HSE06 hybrid DFT predicts that Co_Ge in rutile germania (charge 0, spin 1/2, about D2h symmetry, nucleus: Co with 6 O at 1.87 Å, part of the defect and with the most spin) (remark: transition-metal guests' couplings missed their lab check; the orbital term is left out, and may be large) has a one-third of the trace of the ⁵⁹Co hyperfine tensor of -116 MHz and an anisotropic ⁵⁹Co hyperfine parameter b (A∥ = a + 2b) of -149 MHz.
PBEsol on HSE06 geometries gives Co_Ti in anatase titanium dioxide (space group I41/amd) (charge -1, spin 2, about Cs symmetry, nucleus: Co with 6 O at 1.88 to 2.09 Å, part of the defect and with the most spin) (remark: transition-metal guests' couplings missed their lab check; the orbital term is left out, and may be large) a one-third of the trace of the ⁵⁹Co hyperfine tensor of -123 MHz and an anisotropic ⁵⁹Co hyperfine parameter b (A∥ = a + 2b) of 40.6 MHz.
DD-PBE0 on HSE06 geometries gives Co on Zr's site in monoclinic ZrO2 (space group P21/c) (charge +2, spin 5/2, about C1 symmetry, nucleus: Co with 6 O at 1.73 to 2.18 Å, part of the defect and with the most spin) (remark: transition-metal guests' couplings missed their lab check; a lower, rearranged state exists; the ground state is unsure; the orbital term is left out, and may be large) a one-third of the trace of the ⁵⁹Co hyperfine tensor of -52.4 MHz and an anisotropic ⁵⁹Co hyperfine parameter b (A∥ = a + 2b) of -24.8 MHz.
r2SCAN on HSE06 geometries predicts that Co_Si in beta-silicon carbide (3C polytype, charge -1, spin 2, about D2d symmetry, nucleus: Co with 4 C at 1.99 Å, part of the defect and with the most spin) (remark: transition-metal guests' couplings missed their lab check; the orbital term is left out, and may be large; in a test radical the isotropic part was over 25% off the all-electron value) has a one-third of the trace of the ⁵⁹Co hyperfine tensor of -62.8 MHz and an anisotropic ⁵⁹Co hyperfine parameter b (A∥ = a + 2b) of 36.6 MHz.